Simulation summary

Within r²SCAN+rVV10, Pm-3m CoGa(110) on R-3c Al2O3(01-12), fit 2 (remark: this method failed a lab check: work of separation) is found to have a work of interfacial separation of 1.05 J/m^2.